Within rev-vdW-DF2, Ir(CH3NC(CH3)NCH2)(CO)2 adsorbed on Ir(111) precovered with 23.6 B per nm² (1.61 nm² surface supercell) (remark: the surface itself rearranges; the search may have missed a lower arrangement of the layer) is found to have an adsorbate Ir–N bond length of 2.30 Å and a longest carbon-oxygen bond length in the adsorbate of 1.16 Å.